DFT results

Ta–S bond in gas-phase TaS by CCSD(T)//ωB97X-D3(BJ) (remark: not checked against measurements; some of this molecule's thresholds have a large triples correction; includes a large, rough spin-orbit shift; a ground state's spin is unsure; an atom's spin-orbit lowering may be too small) → bond dissociation energy at 0 K 5.48 eV
the gas-phase dissociation iPrNH2 → (CH3)2CNH2 + H, parent molecule: isopropylamine by PBE0-D3(BJ)//ωB97X-D3(BJ) (remark: not checked against measurements) → bond dissociation energy at 0 K 3.61 eV